Simulation summary

r2SCAN+rVV10//rev-vdW-DF2 gives the reaction CH2C(CH2)C(CH)CH* → CH2C(CH2)CCH* + CH* on Ru/Si-terminated CsCl-type RuSi(110) (remark: not checked against measurements; the surface itself rearranges) a reaction energy at infinite separation of the adsorbed species of 0.61 eV.
rev-vdW-DF2//r2SCAN+rVV10 predicts that the reaction Zr(NMe2)4 → Zr(NMe2)3* + NMe2* (Zr(NMe2)4 = tetrakis(dimethylamido)zirconium) on bare Cu(111) (0.88 nm² cell) (remark: not checked against measurements) has a reaction energy to the adsorbed products relative to the separated reactants (annealed surface) of -1.24 eV.
RPBE//rev-vdW-DF2 predicts that the dissociation of adsorbed MoOBr4 into adsorbed MoBr4 and O on Mo(321) (remark: this method puts whole depositions too far uphill) has a reaction energy at infinite separation of the adsorbed species of -1.43 eV.
r2SCAN+rVV10 predicts that the reaction Si-O + H2 → Si-H + H-O of one molecule with one Si-O bond in Si32P4O74 supercell representing PSG with Si/P = 8 (for one representative 1.62 Å Si–O bond, attacked Si coordinated by 4 O, leaving O by 2 Si, Si–O–Si angle 137°) (remark: this method missed its lab check on reaction energies; the glass is a bond-switching model) has a reaction energy relative to the gas-phase molecule and the pristine glass (negative = exothermic) of 1.08 eV.
RPBE//rev-vdW-DF2 predicts that the RhF6 + Si → RhF5 + SiF reaction with all species adsorbed on Rh(111) (remark: this method puts whole depositions too far uphill) has a reaction energy at infinite separation of the adsorbed species of -2.65 eV.
r2SCAN+rVV10//rev-vdW-DF2 gives the elementary step TiI4* → TiI3* + I* on the Al-terminated (110) surface of γ-TiAl (remark: this method puts whole depositions too far uphill; the energy of spin polarization is rev-vdW-DF2's; an adsorbed state has a lower form, perhaps behind a barrier; the slab's lower magnetic state isn't used) a reaction energy at infinite separation of the adsorbed species of -1.61 eV.
optB88-vdW//r2SCAN+rVV10 gives the reaction HfCl4 → HfCl3* + Cl* (opening one of the surface's Si-O bonds) on (101)-oriented α-cristobalite SiO2 with surface Si–H species at an areal density of 4.9 nm⁻² (simulation cell cross-section 1.63 nm²) (remark: not checked against measurements) a ΔE_rxn (separated reactants → adsorbed products) of 0.56 eV.
optB88-vdW//r2SCAN+rVV10 gives the reaction O-[C3H9Si]* + Hf(NMe2)4 → O-Hf(NMe2)3* + [C3H9Si]NMe2 (Hf(NMe2)4 = tetrakis(dimethylamido)hafnium) at a full inhibitor layer of hexamethyldisilazane (bound by SiMe3(NHSiMe3) + H* → SiC3H9* + SiC3H11N; 2.5 per nm²), less one molecule per cell, on a-HfO2 slab with 6.7 surface OH per nm² (simulation cell cross-section 1.19 nm²) (remark: not checked against measurements; one patch of a glass that a learned potential made; other bonds change too) a ΔE_rxn (separated reactants → adsorbed products) of -1.92 eV and a ΔE_rxn (separated reactants → separated products) of -0.66 eV.
rev-vdW-DF2 predicts that the Ir(CH2CHCH2)3 + O → Ir(CH2CHCH2)2(CH2CHCH) + OH reaction with all species adsorbed on Ir(211) (remark: this method puts whole depositions too far uphill) has a reaction energy at infinite separation of the adsorbed species of -0.52 eV.
rev-vdW-DF2 on r2SCAN+rVV10 geometries gives the reaction Si-CH3 + HF → Si-F + CH4 of one molecule with one Si-CH3 bond in Si30C10O55H30 supercell representing OSG (SiCOH) with 1 terminal methyl per 3 Si (at one 1.84 Å Si–C linkage selected for a low-energy saddle point, target Si bonded to 3 O and 1 C, leaving C to 3 H and 1 Si, with Si–C–X angles of 110°, 111° and 112°) (remark: the same calculation in r2SCAN+rVV10 missed its lab check on reaction energies; the glass is a bond-switching model) an energy of reaction (referenced to the free gas and pristine glass, with the byproduct desorbed to the gas phase, negative when favorable) of -1.50 eV.
RPBE//rev-vdW-DF2 gives the decomposition of chemisorbed or physisorbed H2O to surface-bound OH and H on Al/Ir-terminated IrAl(110) (remark: not checked against measurements) a reaction energy at infinite separation of the adsorbed species of -0.34 eV.
optB88-vdW//rev-vdW-DF2 predicts that the reaction Cu(P(CH3)3)* → Cu* + P(CH3)3* on Al-terminated θ-CuAl2(001) precovered with 10.9 Al per nm² (cell cross-section 1.46 nm^2) (remark: this method puts whole depositions too far uphill) has a reaction energy at infinite separation of the adsorbed species of 0.12 eV.
r2SCAN+rVV10//rev-vdW-DF2 predicts that the reaction SiCl2I2* → SiClI2* + Cl* on Si-terminated CoSi2(111) (remark: not checked against measurements) has a reaction energy at infinite separation of the adsorbed species of -1.17 eV.
RPBE//rev-vdW-DF2 predicts that the reaction cyclo[CH2CHCHCHCHCHCHCH]* → cyclo[CCH2CHCHCHCHCHCH]* + H* on Si-terminated PtSi(011) (axes b < a < c) (remark: not checked against measurements) has a reaction energy at infinite separation of the adsorbed species of -0.68 eV.
r2SCAN+rVV10//rev-vdW-DF2 predicts that decomposition of adsorbed CHCC(CH)CHC to adsorbed CHCCHC and adsorbed CHC on the Ru(10-15) surface (remark: not checked against measurements) has a reaction energy at infinite separation of the adsorbed species of -1.02 eV.
HSE06-D3(BJ)//r2SCAN+rVV10 predicts that the reaction Ge-H* + BuSH → Ge-SBu* + H2 (BuSH = butanethiol) on H-capped germanium (100)-(2×1) surface, one H on each atom of the dimers (simulation cell cross-section 1.28 nm²) (remark: not checked against measurements) has a ΔE_rxn (separated reactants → adsorbed products) of -0.83 eV, a ΔE_rxn (separated reactants → separated products) of -0.76 eV and a by-product desorption energy of 0.07 eV.
rev-vdW-DF2 gives the cleavage of cyclo[C(CH2CH3)(SiI3)CHCHCHCH]* into (EtCp)* and SiI3* on the Si-terminated (011) facet of IrSi (cell edges b < a < c) (remark: not checked against measurements) a reaction energy at infinite separation of the adsorbed species of -1.40 eV.
RPBE//rev-vdW-DF2 predicts that the CHCHCHCHC + O → CHCCHCHC + OH reaction with all species adsorbed on Ni(111) (remark: not checked against measurements) has a reaction energy at infinite separation of the adsorbed species of -0.11 eV.
ωB97M-V//r2SCAN+rVV10 gives the reaction [C6H6N]* + Mo(cht)(CO)3 → [C6H6N]Mo(cht)(CO)2* + CO (Mo(cht)(CO)3 = tricarbonyl(cycloheptatriene)molybdenum) at a full inhibitor layer of aniline (bound by aniline + OH* → C6H6N* + H2O; 4.5 per nm²), less one molecule per cell, on a-Al2O3 slab with 7.2 surface OH per nm² (simulation cell cross-section 1.11 nm²) (remark: not checked against measurements; one patch of a glass that a learned potential made; the slab has a lower form) a ΔE_rxn (separated reactants → separated products) of 0.54 eV.
rev-vdW-DF2//r2SCAN+rVV10 gives the reaction N-H* + ZrCl4 → N-ZrCl3* + HCl on a-Si3N4 with 4.3 NH2/nm² and 4.3 NH/nm² (simulation cell cross-section 1.16 nm²) (remark: not checked against measurements; its edge-sharing tetrahedra may be unusually reactive; one patch of a glass that a learned potential made; the slab has a lower form) a ΔE_rxn (separated reactants → adsorbed products) of -0.79 eV, a ΔE_rxn (separated reactants → separated products) of -0.38 eV and a by-product desorption energy of 0.42 eV.
rev-vdW-DF2 predicts that the reaction SiI2N(C(CH3)(NCH3))(CH3)* → Me-amd* + SiI2* on Co/Si-terminated CoSi(100) (Me-amd: N,N'-dimethylacetamidinate) (remark: not checked against measurements) has a reaction energy at infinite separation of the adsorbed species of -0.86 eV.
r2SCAN+rVV10//rev-vdW-DF2 gives the dissociation of Ti(N(CH3)2)(NH)* into Ti(NH)* and N(CH3)2* on N/Ti-terminated TiN(100) (remark: this method puts whole depositions too far uphill) a reaction energy at infinite separation of the adsorbed species of 1.69 eV.
rev-vdW-DF2 gives the decomposition of chemisorbed or physisorbed SiHCl to surface-bound SiH and Cl on Ni/Si-terminated NiSi(111) (remark: not checked against measurements) a reaction energy at infinite separation of the adsorbed species of -0.93 eV.
RPBE//rev-vdW-DF2 predicts that SiBrCH3(ads) → CH3(ads) + SiBr(ads) on TiSi(210) (Si termination, cell axes b < c < a) (remark: not checked against measurements) has a reaction energy at infinite separation of the adsorbed species of 0.93 eV.